First-principles data

PET-OMAD-S (machine-learned potential) predicts that YCoGa5 (P4/mmm) (+3% biaxial strain in the (001) plane) has a total energy per atom referenced to zero strain of 15.81 meV atom⁻¹ and an average in-plane stress (tensile positive) of 4.549 GPa.
DFT-PBE gives rhombohedral Ta$_{2}$Si$_{3}$C$_{5}$ (R3m) a density of states within about 0.2 eV of the Fermi energy of 0.280 states/eV per atom.
DFT-PBEsol predicts that HfSi7C8 (Pm) has a ΔH$_{f}$ of -0.16 eV per atom.
MACE-MPA-0 (machine-learned potential) gives WMoGe2Si2 (P4/mmm) a lowest ω$_{opt}$(Γ) (< 0 if imaginary) of 106.8 cm^-1.
DFT-PBE gives rhombohedral Cu$_{5}$Ge$_{2}$ (R-3m) (-3.6% biaxial strain in (0001), no Poisson relaxation) a density of states within about 0.2 eV of the Fermi energy of 0.306 states/eV per atom and an average in-plane stress (tensile positive) of -11.70 GPa.
LAK predicts that orthorhombic CsInSeTe (Pmm2) has a theoretical minimum direct band gap of 0.547 eV.
AM05 predicts that a 2D form of ordered ZrPCl$_{0.5}$Br$_{0.5}$ (-1% in-plane biaxial strain) (remark: doubtful) has a work function of 3.86 eV.
PBE+U gives weberite-type Gd$_{3}$TaO$_{7}$ (C222$_{1}$) a largest on-site spin moment of 6.840 μ_B.
PET-OMat-S (machine-learned potential) predicts that AlHf2VO8 (I-4) (+3.6% biaxial strain in the (001) plane) has a total energy per atom referenced to zero strain of 34.50 meV atom⁻¹ and an average in-plane stress (tensile positive) of 13.61 GPa.
MACE-MPA-0 (machine-learned potential) gives SnSrTi2O6 (P4mm) (remark: doubtful: it relaxed to a cell whose proportions differ from the given one's by over 8%) a ΔH$_{f}$ of -2.85 eV per atom.
rSCAN gives AgBiSeTe (R3m) (+2.4% biaxial strain in the (11-20) plane) (remark: doubtful: the k-points may have missed a band edge, or a crossing of bands) a CBM effective mass of 0.37 mₑ.
DFT-PBE predicts that NiCuB (Fdd2) has a largest on-site spin moment of 0.000 μ_B.